DFT results

Within HLE17, ordered Ge0.5Sn0.5Se0.5Te0.5 [P6_3mc, hexagonal] is found to have a hole conductivity effective mass (directional harmonic mean) of 0.446 m0.
Within DFT (LDA), sulfur [P3_221, trigonal] ((11-20) in-plane biaxial strain of +4.5%, no out-of-plane cell relaxation) is found to have a hole conductivity effective mass (directional harmonic mean) of 1.598 m0.
La2SnI2 [R-3m, rhombohedral] was studied in r²SCAN+D3(BJ), where its hole conductivity effective mass (directional harmonic mean) equals 0.708 m0.
NaInHfF6 [P312] was studied in hybrid DFT (HSE06) (remark: doubtful), where its hole conductivity effective mass (directional harmonic mean) equals 2.010 m0.
Within DFT (r2SCAN), Lu3AlO6 [Cmc2_1, orthorhombic] (remark: doubtful) is found to have a hole conductivity effective mass (directional harmonic mean) of 1.941 m0.
Within optB88-vdW, C6F4Br2 [P2_1/c, monoclinic] is found to have a hole conductivity effective mass (directional harmonic mean) of 2.430 m0.
Within DFT-PBEsol, Pb2SnTiO6 [Fm-3m, cubic] is found to have a hole conductivity effective mass (directional harmonic mean) of 0.526 m0.
Sc6AsN5 [P31m, trigonal] was studied in DFT (LDA) (remark: doubtful: it relaxed to a cell whose proportions differ from the given one's by over 8%), where its hole conductivity effective mass (directional harmonic mean) equals 0.670 m0.
Within MS1, MgTe2O5 [C2/c, monoclinic] is found to have a hole conductivity effective mass (directional harmonic mean) of 3.598 m0.
KMg4PAs2 [P4/mmm, tetragonal] (under an applied pressure of 4 GPa) was studied in DFT-PBEsol (remark: doubtful), where its hole conductivity effective mass (directional harmonic mean) equals 0.463 m0.
ordered MgCu2Si0.5Ge0.5S3Se [Cm, monoclinic] (under an applied pressure of 5 GPa) was studied in OFR2, where its hole conductivity effective mass (directional harmonic mean) equals 0.536 m0.
HBr phase III [Cmc21] (-2.4% biaxial strain in the (001) plane) was studied in rev-vdW-DF2, where its hole conductivity effective mass (directional harmonic mean) equals 1.094 m0, its E_strained − E_unstrained equals 1.180 meV atom⁻¹ and its mean biaxial stress (tension positive) equals -0.303 GPa.
Ba2SnTe3 [C2/c, monoclinic] (-0.75% (001) biaxial strain) was studied in AM05 (remark: doubtful), where its hole conductivity effective mass (directional harmonic mean) equals 1.002 m0.
Within rVV10, C28H24N2O4S4 [P-1, triclinic] (under an applied pressure of 1.5 GPa) (remark: doubtful: the cell isn't fully relaxed) is found to have a hole conductivity effective mass (directional harmonic mean) of 9.120 m0.
Within rVV10, C12H12N2Te2 [P-1, triclinic] (under an applied pressure of 4 GPa) (remark: doubtful: the cell isn't fully relaxed) is found to have a hole conductivity effective mass (directional harmonic mean) of 0.769 m0.
ordered Mg0.2Zn0.8S0.8Te0.2 [Imm2, orthorhombic] was studied in DFT (LDA), where its hole conductivity effective mass (directional harmonic mean) equals 0.526 m0.
Within DFT (r2SCAN), orthorhombic perovskite lanthanum indate is found to have a hole conductivity effective mass (directional harmonic mean) of 1.050 m0.
AcLaTl2Te3Se [C2/m, monoclinic] (+1% (001) biaxial strain) was studied in DFT-PBEsol, where its hole conductivity effective mass (directional harmonic mean) equals 0.273 m0, its E_strained − E_unstrained equals 1.011 meV atom⁻¹ and its mean biaxial stress (tension positive) equals 0.446 GPa.
Within DFT (r2SCAN), CsCuC2 [P4/mmm, tetragonal] (remark: doubtful) is found to have a hole conductivity effective mass (directional harmonic mean) of 0.952 m0.
Within DFT (r2SCAN), TlAlPAs [Pmm2, orthorhombic] is found to have a hole conductivity effective mass (directional harmonic mean) of 0.095 m0.
GeMg3O4 [R-3m, rhombohedral] was studied in MS-PBEl (remark: doubtful), where its hole conductivity effective mass (directional harmonic mean) equals 3.821 m0.
Within DFT (LDA), ordered Y3Sc0.5In0.5N4 [P2/m, monoclinic] is found to have a hole conductivity effective mass (directional harmonic mean) of 0.425 m0.
α-magnesium sesquicarbide (-2% (001) biaxial strain) was studied in DFT-PBEsol (remark: doubtful), where its hole conductivity effective mass (directional harmonic mean) equals 1.298 m0.
monoclinic CBr4 [C2/c] (at 6 GPa) was studied in vdW-DF2, where its hole conductivity effective mass (directional harmonic mean) equals 2.988 m0.